- tetragonal TaW$_{7}$ in P4/mmm: DFT-LDA (remark: doubtful: it includes the strain energy of another functional's geometry) ΔH$_{f}$ 0.0 eV per atom
- tetragonal ordered In$_{0.2}$Al$_{0.8}$As$_{0.8}$Sb$_{0.2}$ in I$\bar{4}$m2: PET-OMat-S (machine-learned potential) ΔH$_{f}$ -0.3 eV per atom
- tetragonal Ta$_{3}$B$_{2}$ in P4/mbm: hybrid DFT (HSE06) ΔH$_{f}$ -0.8 eV per atom
- rhombohedral TaNb$_{3}$Mo$_{3}$Al in R3: RPA@r2SCAN ΔH$_{f}$ -0.1 eV per atom
- tetragonal ordered Mg$_{0.5}$Cd$_{0.5}$Pd$_{2}$Ga in P4/mmm: MACE-MPA-0 (machine-learned potential) ΔH$_{f}$ -0.6 eV per atom
- tetragonal CuInSb in I4mm: r2SCAN+SOC ΔH$_{f}$ 0.2 eV per atom
- monoclinic V$_{2}$W$_{5}$ in C2/m: mBEEF (remark: doubtful: it includes the strain energy of another functional's geometry) ΔH$_{f}$ -0.1 eV per atom
- orthorhombic In$_{2}$AlP$_{3}$ in Cmcm: MACE-MPA-0 (machine-learned potential) ΔH$_{f}$ -0.1 eV per atom
- CdGe3C2 in P3m1: DFT (PBEsol) ΔH$_{f}$ 0.9 eV per atom
- tetragonal Pt$_{4}$NiCu$_{5}$ in P4/mmm: vdW-DF-C09 (remark: doubtful: it includes the strain energy of another functional's geometry) ΔH$_{f}$ -0.1 eV per atom
- hexagonal W$_{3}$TaSe$_{8}$ in P$\bar{6}$m2: PET-OMat-S (machine-learned potential) (remark: doubtful: it includes the strain energy of another functional's geometry) ΔH$_{f}$ -0.6 eV per atom
- orthorhombic TaCoSi in Pnma: DFT-LDA ΔH$_{f}$ -0.8 eV per atom
- MnSnF6 in P-1: DFT (PBEsol) ΔH$_{f}$ -2.4 eV per atom
- hexagonal InB$_{2}$As$_{3}$ in P6$_{3}$/m: SOGGA (remark: doubtful: it includes the strain energy of another functional's geometry) ΔH$_{f}$ 0.5 eV per atom
- CSi3 in P-4m2: SevenNet-0 (machine-learned potential) (remark: doubtful: it relaxed to a cell whose proportions differ from the given one's by over 8%) ΔH$_{f}$ 0.1 eV per atom
- trigonal CrInO$_{4}$ in P$\bar{3}$m1: mBEEF (remark: doubtful: it includes the strain energy of another functional's geometry) ΔH$_{f}$ -1.7 eV per atom
- tetragonal Rh$_{4}$AuMg$_{3}$ in I4$_{1}$/amd: BEEF-vdW (remark: doubtful: it includes the strain energy of another functional's geometry) ΔH$_{f}$ -0.3 eV per atom
- orthorhombic MgZnHfO$_{4}$ in Imma: DFT (r2SCAN) ΔH$_{f}$ -3.0 eV per atom
- orthorhombic TaIr in Pnma: BEEF-vdW ΔH$_{f}$ -0.6 eV per atom
- stillwellite-type calcium borophosphate: DFT (r2SCAN) ΔH$_{f}$ -2.9 eV per atom
- cubic Pd$_{6}$Mg$_{2}$B in Fm$\bar{3}$m: SCAN (remark: doubtful: it includes the strain energy of another functional's geometry) ΔH$_{f}$ -0.6 eV per atom
- HfNb3Co8Ru4 in Pm-3m: SevenNet-l3i5 (machine-learned potential) ΔH$_{f}$ 0.0 eV per atom
- Ti2Ni4SnGa in P4/mmm: DFT-LDA ΔH$_{f}$ -0.4 eV per atom
- trigonal ordered TiS$_{0.2}$SeTe$_{0.8}$ in P3m1: PET-MAD-S 1.6 (machine-learned potential) (remark: doubtful: it includes the strain energy of another functional's geometry) ΔH$_{f}$ -1.1 eV per atom
- tetragonal Ag$_{4}$Hg$_{5}$Al in P4/mmm: MACE-MPA-0 (machine-learned potential) ΔH$_{f}$ 0.1 eV per atom
- YPd5Al2 in I4/mmm: SevenNet-0 (machine-learned potential) ΔH$_{f}$ -0.9 eV per atom
- CoB in I41/amd: DFT-LDA (remark: doubtful: it includes the strain energy of another functional's geometry) ΔH$_{f}$ -0.5 eV per atom
- TiNi2Pt in P4/mmm: DFT (PBEsol) ΔH$_{f}$ -0.7 eV per atom
- orthorhombic PdAu$_{5}$In$_{2}$ in Pmm2: MACE-MPA-0 (machine-learned potential) ΔH$_{f}$ -0.2 eV per atom
- K4Au4SnPb in C2: PET-MAD-S 1.6 (machine-learned potential) ΔH$_{f}$ -0.3 eV per atom
- tetragonal ordered Mg$_{0.2}$Zn$_{0.8}$S$_{0.2}$Se$_{0.8}$ in I$\bar{4}$m2: DFT (PBEsol) ΔH$_{f}$ -0.8 eV per atom
- monoclinic Li$_{2}$CdSiS$_{2}$Se$_{2}$ in Cc: DFT (r2SCAN) ΔH$_{f}$ -1.1 eV per atom